Formula, Space group, Theory, Remark, Result
SrCe5Ni3, P4/mmm, DFT-r2SCAN, the magnetic order is undecided, largest atomic moment 0.96 μB; magnetisation 0.00 T; size of the spin polarisation at Fermi level 0.00 %; lead of parallel spins over the best other order -1 meV per magnetic atom
IrNdPbLiO6, "P21, no. 4", r2SCANh, 4f moments left out, largest atomic moment 1.07 μB; magnetisation 0.00 T; lead of parallel spins over the best other order -79 meV per magnetic atom